First-principles data

Within DFT (r2SCAN), Li2PdAg2 [I4/mmm] is found to have a minimum over directions of the r2SCAN phonon-limited resistivity ρ at 300 K of 4.53 μΩ-cm.
Within DFT (r2SCAN), Pt3Ga2 [No. 148] is found to have a minimum over directions of the r2SCAN phonon-limited resistivity ρ at 300 K of 19.91 μΩ-cm, a resistivity ratio of the least conductive to the most conductive direction at the r2SCAN level of 1.18, a phonon-limited resistivity at 77 K from the Ziman formula (r2SCAN) of 4.53 μΩ-cm, a temperature coefficient of the phonon-limited resistivity at 300 K in r2SCAN of 0.346 % per K, a τ_Drude (300 K, r2SCAN) of 13.1 fs and an unscreened plasma frequency ωp from the r²SCAN functional of 4.10 eV.
Sc3P2S [No. 164] was studied in DFT (r2SCAN), where its minimum over directions of the r2SCAN phonon-limited resistivity ρ at 300 K equals 13.40 μΩ-cm, its resistivity ratio of the least conductive to the most conductive direction at the r2SCAN level equals 1.59, its phonon-limited resistivity at 77 K from the Ziman formula (r2SCAN) equals 1.24 μΩ-cm, its temperature coefficient of the phonon-limited resistivity at 300 K in r2SCAN equals 0.407 % per K, its τ_Drude (300 K, r2SCAN) equals 19.3 fs and its unscreened plasma frequency ωp from the r²SCAN functional equals 4.07 eV.
Sc3Zn2Al6Ge [No. 47] was studied in DFT (r2SCAN), where its minimum over directions of the r2SCAN phonon-limited resistivity ρ at 300 K equals 10.98 μΩ-cm, its resistivity ratio of the least conductive to the most conductive direction at the r2SCAN level equals 1.07, its phonon-limited resistivity at 77 K from the Ziman formula (r2SCAN) equals 1.26 μΩ-cm, its temperature coefficient of the phonon-limited resistivity at 300 K in r2SCAN equals 0.388 % per K, its τ_Drude (300 K, r2SCAN) equals 15.8 fs and its unscreened plasma frequency ωp from the r²SCAN functional equals 5.24 eV.
Ti3Fe2Ru [No. 164] was studied in DFT (r2SCAN), where its minimum over directions of the r2SCAN phonon-limited resistivity ρ at 300 K equals 6.41 μΩ-cm, its resistivity ratio of the least conductive to the most conductive direction at the r2SCAN level equals 1.01, its phonon-limited resistivity at 77 K from the Ziman formula (r2SCAN) equals 0.53 μΩ-cm, its temperature coefficient of the phonon-limited resistivity at 300 K in r2SCAN equals 0.405 % per K, its Drude relaxation time at 300 K equals 47.9 fs and its unscreened plasma frequency ωp from the r²SCAN functional equals 3.97 eV.
Within DFT (r2SCAN), Ti3Ru2OsP3 [No. 38] is found to have a minimum over directions of the r2SCAN phonon-limited resistivity ρ at 300 K of 125.48 μΩ-cm, a resistivity ratio of the least conductive to the most conductive direction at the r2SCAN level of 4.84, a phonon-limited resistivity at 77 K from the Ziman formula (r2SCAN) of 46.56 μΩ-cm, a temperature coefficient of the phonon-limited resistivity at 300 K in r2SCAN of 0.358 % per K, a τ_Drude (300 K, r2SCAN) of 2.7 fs and an unscreened plasma frequency ωp from the r²SCAN functional of 2.66 eV.
LiZr3N4 [Pm-3m] was studied in DFT (r2SCAN), where its minimum over directions of the r2SCAN phonon-limited resistivity ρ at 300 K equals 20.62 μΩ-cm, its resistivity ratio of the least conductive to the most conductive direction at the r2SCAN level equals 1.00, its phonon-limited resistivity at 77 K from the Ziman formula (r2SCAN) equals 1.28 μΩ-cm, its phonon-limited temperature coefficient of resistivity α (300 K) equals 0.478 % per K, its τ_Drude (300 K, r2SCAN) equals 9.3 fs and its unscreened plasma frequency ωp from the r²SCAN functional equals 5.06 eV.
Within DFT (r2SCAN), CsK7Br2 [No. 166] is found to have a minimum over directions of the r2SCAN phonon-limited resistivity ρ at 300 K of 6.85 μΩ-cm, a resistivity ratio of the least conductive to the most conductive direction at the r2SCAN level of 130.22, a phonon-limited resistivity at 77 K from the Ziman formula (r2SCAN) of 2.41 μΩ-cm, a temperature coefficient of the phonon-limited resistivity at 300 K in r2SCAN of 0.338 % per K, a τ_Drude (300 K, r2SCAN) of 55.1 fs and an unscreened plasma frequency ωp from the r²SCAN functional of 2.94 eV.
TiVTc2 [Fm-3m] was studied in DFT (r2SCAN), where its minimum over directions of the r2SCAN phonon-limited resistivity ρ at 300 K equals 9.04 μΩ-cm, its resistivity ratio of the least conductive to the most conductive direction at the r2SCAN level equals 1.00, its phonon-limited resistivity at 77 K from the Ziman formula (r2SCAN) equals 0.87 μΩ-cm, its temperature coefficient of the phonon-limited resistivity at 300 K in r2SCAN equals 0.390 % per K, its τ_Drude (300 K, r2SCAN) equals 11.6 fs and its unscreened plasma frequency ωp from the r²SCAN functional equals 6.83 eV.
Ti4Be2C5 [P-3m1] was studied in DFT (r2SCAN), where its minimum over directions of the r2SCAN phonon-limited resistivity ρ at 300 K equals 10.42 μΩ-cm, its resistivity ratio of the least conductive to the most conductive direction at the r2SCAN level equals 1.79, its phonon-limited resistivity at 77 K from the Ziman formula (r2SCAN) equals 0.40 μΩ-cm, its phonon-limited temperature coefficient of resistivity α (300 K) equals 0.565 % per K, its τ_Drude (300 K, r2SCAN) equals 28.0 fs and its unscreened plasma frequency ωp from the r²SCAN functional equals 3.78 eV.
Ir9Si5 [No. 164] was studied in DFT (r2SCAN), where its minimum over directions of the r2SCAN phonon-limited resistivity ρ at 300 K equals 12.89 μΩ-cm, its resistivity ratio of the least conductive to the most conductive direction at the r2SCAN level equals 1.38, its phonon-limited resistivity at 77 K from the Ziman formula (r2SCAN) equals 2.44 μΩ-cm, its temperature coefficient of the phonon-limited resistivity at 300 K in r2SCAN equals 0.362 % per K, its τ_Drude (300 K, r2SCAN) equals 8.3 fs and its unscreened plasma frequency ωp from the r²SCAN functional equals 6.44 eV.
Ti5CdB8 [P-6m2] was studied in DFT (r2SCAN), where its minimum over directions of the r2SCAN phonon-limited resistivity ρ at 300 K equals 9.55 μΩ-cm, its resistivity ratio of the least conductive to the most conductive direction at the r2SCAN level equals 5.70, its phonon-limited resistivity at 77 K from the Ziman formula (r2SCAN) equals 1.36 μΩ-cm, its temperature coefficient of the phonon-limited resistivity at 300 K in r2SCAN equals 0.426 % per K, its τ_Drude (300 K, r2SCAN) equals 33.9 fs and its unscreened plasma frequency ωp from the r²SCAN functional equals 3.31 eV.
Ti3BeB5 [No. 155] was studied in DFT (r2SCAN), where its minimum over directions of the r2SCAN phonon-limited resistivity ρ at 300 K equals 6.49 μΩ-cm, its resistivity ratio of the least conductive to the most conductive direction at the r2SCAN level equals 1.14, its phonon contribution to the electrical resistivity at 77 K (Ziman formula) equals 0.20 μΩ-cm, its temperature coefficient of the phonon-limited resistivity at 300 K in r2SCAN equals 0.536 % per K, its τ_Drude (300 K, r2SCAN) equals 27.7 fs and its unscreened plasma frequency ωp from the r²SCAN functional equals 5.11 eV.
Within DFT (r2SCAN), CoNi2Be3 [No. 164] is found to have a minimum over directions of the r2SCAN phonon-limited resistivity ρ at 300 K of 3.79 μΩ-cm, a resistivity ratio of the least conductive to the most conductive direction at the r2SCAN level of 1.82, a phonon-limited resistivity at 77 K from the Ziman formula (r2SCAN) of 0.32 μΩ-cm, a temperature coefficient of the phonon-limited resistivity at 300 K in r2SCAN of 0.451 % per K, a τ_Drude (300 K, r2SCAN) of 48.5 fs and an unscreened plasma frequency ωp from the r²SCAN functional of 4.76 eV.
TiAl7 [No. 123] was studied in DFT (r2SCAN), where its minimum over directions of the r2SCAN phonon-limited resistivity ρ at 300 K equals 14.81 μΩ-cm, its resistivity ratio of the least conductive to the most conductive direction at the r2SCAN level equals 1.62, its phonon-limited resistivity at 77 K from the Ziman formula (r2SCAN) equals 1.68 μΩ-cm, its temperature coefficient of the phonon-limited resistivity at 300 K in r2SCAN equals 0.396 % per K, its τ_Drude (300 K, r2SCAN) equals 8.3 fs and its unscreened plasma frequency ωp from the r²SCAN functional equals 5.90 eV.
antiperovskite Lu3InN [Pm-3m] was studied in DFT (r2SCAN), where its minimum over directions of the r2SCAN phonon-limited resistivity ρ at 300 K equals 22.89 μΩ-cm, its resistivity ratio of the least conductive to the most conductive direction at the r2SCAN level equals 1.00, its phonon-limited resistivity at 77 K from the Ziman formula (r2SCAN) equals 3.73 μΩ-cm, its temperature coefficient of the phonon-limited resistivity at 300 K in r2SCAN equals 0.377 % per K, its τ_Drude (300 K, r2SCAN) equals 18.7 fs and its unscreened plasma frequency ωp from the r²SCAN functional equals 3.38 eV.
Hf2CH2 [No. 164] was studied in DFT (r2SCAN), where its minimum over directions of the r2SCAN phonon-limited resistivity ρ at 300 K equals 7.19 μΩ-cm, its resistivity ratio of the least conductive to the most conductive direction at the r2SCAN level equals 1.03, its phonon-limited resistivity at 77 K from the Ziman formula (r2SCAN) equals 0.84 μΩ-cm, its phonon-limited temperature coefficient of resistivity α (300 K) equals 0.456 % per K, its τ_Drude (300 K, r2SCAN) equals 30.6 fs and its unscreened plasma frequency ωp from the r²SCAN functional equals 4.69 eV.
Dy2MgSi2 [No. 127] was studied in DFT (r2SCAN), where its minimum over directions of the r2SCAN phonon-limited resistivity ρ at 300 K equals 26.34 μΩ-cm, its resistivity ratio of the least conductive to the most conductive direction at the r2SCAN level equals 1.67, its phonon-limited resistivity at 77 K from the Ziman formula (r2SCAN) equals 4.62 μΩ-cm, its temperature coefficient of the phonon-limited resistivity at 300 K in r2SCAN equals 0.381 % per K, its Drude relaxation time at 300 K equals 17.6 fs and its unscreened plasma frequency ωp from the r²SCAN functional equals 2.77 eV.
Within DFT (r2SCAN), Sc8N7 [Fm-3m] is found to have a minimum over directions of the r2SCAN phonon-limited resistivity ρ at 300 K of 20.93 μΩ-cm, a resistivity ratio of the least conductive to the most conductive direction at the r2SCAN level of 1.00, a phonon contribution to the electrical resistivity at 77 K (Ziman formula) of 0.58 μΩ-cm, a temperature coefficient of the phonon-limited resistivity at 300 K in r2SCAN of 0.525 % per K, a τ_Drude (300 K, r2SCAN) of 28.5 fs and an unscreened plasma frequency ωp from the r²SCAN functional of 2.87 eV.
Zr4B6S [No. 194] was studied in DFT (r2SCAN), where its minimum over directions of the r2SCAN phonon-limited resistivity ρ at 300 K equals 7.69 μΩ-cm, its resistivity ratio of the least conductive to the most conductive direction at the r2SCAN level equals 2.75, its phonon-limited resistivity at 77 K from the Ziman formula (r2SCAN) equals 0.57 μΩ-cm, its temperature coefficient of the phonon-limited resistivity at 300 K in r2SCAN equals 0.477 % per K, its τ_Drude (300 K, r2SCAN) equals 39.6 fs and its unscreened plasma frequency ωp from the r²SCAN functional equals 3.56 eV.
Tb2BeAl2B7 [Amm2] was studied in DFT (r2SCAN), where its minimum over directions of the r2SCAN phonon-limited resistivity ρ at 300 K equals 5.92 μΩ-cm, its resistivity ratio of the least conductive to the most conductive direction at the r2SCAN level equals 5.54, its phonon-limited resistivity at 77 K from the Ziman formula (r2SCAN) equals 0.74 μΩ-cm, its phonon-limited temperature coefficient of resistivity α (300 K) equals 0.533 % per K, its τ_Drude (300 K, r2SCAN) equals 20.4 fs and its unscreened plasma frequency ωp from the r²SCAN functional equals 4.44 eV.
Within DFT (r2SCAN), Ti8C4Bi [No. 12] is found to have a minimum over directions of the r2SCAN phonon-limited resistivity ρ at 300 K of 29.21 μΩ-cm.